{"compound": "Fe₄NiPd₄", "space_group": "I4/mmm, No. 139", "method": "MACE-MPA-0 (machine-learned potential)", "average volume per atom [Å3/atom]": 13.7}
{"compound": "C₂CoNi", "space_group": "Pm, No. 6", "method": "PBEsol", "DOS within ~0.2 eV of EF [states/eV per atom]": 0.763, "⟨vF⟩ [10⁵ m/s]": 2.460}
{"compound": "theta-Al2Cu", "space_group": "I4/mcm", "system": "-2.25% uniaxial strain along [100], other dimensions held", "method": "HSE06", "remark": "doubtful: the k-mesh, or the interpolation on it, may be too coarse", "DOS within ~0.2 eV of EF [states/eV per atom]": 0.289}
{"compound": "O₅Ta₂", "space_group": "Pmmn, No. 59", "system": "uniaxially strained by -1% along [100]", "method": "PBEsol", "lattice parameter a [Å]": 3.807, "unit-cell parameter b [Å]": 13.09, "unit cell dimension c [Å]": 3.868, "density [g/cc]": 7.615, "nearest-neighbor distance averaged over all atoms [Å]": 1.928, "minimum first-shell coordination distance d_min of Ta [Å]": 1.903, "measured": "unstrained O5Ta2 (orthorhombic): density = 8.27 g/cm³"}
{"compound": "Mg3CdZn2Se6", "space_group": "Cm", "method": "PBEsol", "orientationally averaged effective hole mass (harmonic average) [m0]": 0.410}
{"compound": "Bi₂Ca₂SeSr₂", "space_group": "I4/mmm, No. 139", "method": "PBEsol", "effective mass of electrons [m0]": 0.05}
{"compound": "ordered BaIrAl₃.₅In₀.₅", "space_group": "P2/m, No. 10", "method": "MACE-MPA-0 (machine-learned potential)", "heat of formation [eV per atom]": -0.43}
{"compound": "α-N", "space_group": "Pa-3, No. 205", "system": "[110] axis strained by -3.6%, remaining dimensions unchanged", "method": "r2SCAN+D3(BJ)", "elastic strain energy [meV atom⁻¹]": 2.722, "uniaxial normal stress (compression negative) [GPa]": -0.254}